Computed values

1. copper niobate (space group C2/m, #12): r2SCAN (remark: has imaginary modes; without LO-TO splitting) top optical phonon 867 cm-1
2. ReCaBa2O6 (space group P-1, #2): PBEsol+U (remark: without LO-TO splitting) top optical phonon 798 cm-1
3. Cr4CuAgSe8 (space group F-43m, #216): r2SCAN (remark: without LO-TO splitting) top optical phonon 270 cm-1
4. RbK2GdCr2O8 (space group C2): r2SCAN+U (remark: has imaginary modes; without LO-TO splitting) top optical phonon 948 cm-1